First-principles data

crystal & symmetry & system & theory & remark & result \\
\hline
interstitial Y atom in fluorinated silicate glass (SiOF) containing 7% F & - & charge state 0, averaged over the lowest-energy site in each cell & r2SCAN & this method missed its lab check; the glass is a bond-switching model; charge or spin leaves the guest in some cells & nearest-neighbor distance of Y 2.03 Å \\
extra Y atom in amorphous SiO$_2$ with one OH group per six Si & - & charge state +3, averaged over the lowest-energy site in each cell & r2SCAN & this method missed its lab check; the glass is a bond-switching model & nearest-neighbor distance of Y 2.28 Å \\
Co & P6$_3$/mmc & Y substituting for Co at the basal ⟨a⟩ edge dislocation, b = 1/3⟨11-20⟩, line direction ⟨1-100⟩, slip plane (0001), one defect per 8.7 Å of dislocation line & RPBE & - & nearest-neighbor distance of Y in the bulk 2.66 Å; Löwdin charge of Y in the bulk -0.61 e; Hirshfeld magnetic moment of Y in the bulk 0.27 Bohr magnetons \\